We ran one-shot HSE06 on r2SCAN+rVV10 orbitals and geometries on a free-standing (211) slab of antipolar orthorhombic (Pbca) HfO$_2$ with 5 cation layers (indexed in a 10.0 × 5.2 × 5.0 Å basis, double-sided replacement of oxygen with NH, 4 per side per 89 Å² cell) (remark: this method missed its lab check; sensitive to the arrangement of H; the k-mesh can miss a band edge) and found that its E$_{vac}$ − E$_{VBM}$(bulk) averaged over both surfaces is 7.40 eV.

When the reaction Rh(MeCp)(chd)* → Rh(chd)* + (MeCp)* on Rh(100) (chd: 1,3-cyclohexadiene) is calculated with optB88-vdW//rev-vdW-DF2 (remark: the same calculation in rev-vdW-DF2 missed its lab check; the path may rise further; only an estimate, as no saddle converged), the transition-state level on the energy profile, with the gas-phase reactant as zero is -1.55 eV.

We ran PBEsol ΔSCF on r2SCAN+rVV10 geometries on an O atom (bonded to C, and to Al of the surface) of intact adsorbed acetic acid on pristine surface of amorphous Al$_2$O$_3$ (adsorbed at a surface density of 0.90 × 10¹⁴ per cm²) (remark: not checked against measurements; one small patch, and a learned potential made the glass; at best metastable, as a reacted form is lower) and found that its O 1s XPS chemical shift referenced to the O atom bonded to C in the free AcOH molecule is 1.10 eV.

We ran r2SCAN+rVV10//rev-vdW-DF2 on the reaction Mo(acac)3* → Mo(CH$_3$C(O)CC(CH$_3$)O)(acac)2* + H* on Mo(110) precovered with 11.4 Si per nm² (1.75 nm² cell, acac: acetylacetonate) (remark: the same calculation in rev-vdW-DF2 missed its lab check on clean surfaces' barriers) and found that its activation energy from the adsorbed reactant is 0.88 eV and its transition-state level on the energy profile, with the gas-phase reactant as zero is -1.19 eV.

We ran PBEsol on HSE06 geometries on Mg on Si's site next to vanadium (V, which isn't a vacancy) on Si's site in 4H-SiC (P63mc) (4H polytype, charge -2, spin 1/2, on the quasi-cubic site of Si and the quasi-cubic site of Si, about C1 symmetry, nucleus: Si with 4 C at 1.86 to 1.89 Å, 3.07 Å from the atom with the most spin, mean of 2 alike) and found that its ∫(ρ↑ − ρ↓) dV over the atom's Voronoi cell is 0.012 electrons.

We ran HSE06 at r2SCAN's lattice on a N dopant on an O site in hexagonal La$_2$O$_3$ (q = +4 e, O site (CN = 4), C1 symmetry, approximately Cs) and found that its average N–O bond length over 2 bonds to the defect N is 1.348 Å.

We ran HSE06 on r2SCAN geometries on a Ga atom (bonded to 5 O; 3.90 Å from the defect) at an O vacancy holding one H (charge -1; as H on metal; the missing O was bonded to 2 In and 1 Ga; nearest metals Ga at 1.9 Å, In at 2.1 Å, In at 2.3 Å, In at 3.2 Å and Ga at 3.3 Å) in In-Ga-O in the amorphous phase (In:Ga at. ratio 2:1) (remark: such values missed their lab check; a learned potential made the glass; metals trap two of the electrons, and in HSE06 such forms are almost never as stable as charge +1) and found that its ⁷¹Ga quadrupolar coupling constant C_Q is -12.4 MHz.

When Al(acac)Cl$_2$ on the Al-terminated NiAl(100) surface (acac: acetylacetonate) is calculated with rev-vdW-DF2 (remark: this method missed its lab check on binding energies; an adsorbate has partly split), the harmonic Gibbs free energy of adsorption at 10 Pa and 200 °C is -2.04 eV, the harmonic Gibbs free energy of adsorption at 10 Pa and 300 °C is -1.72 eV and the harmonic Gibbs free energy of adsorption at 10 Pa and 400 °C is -1.41 eV.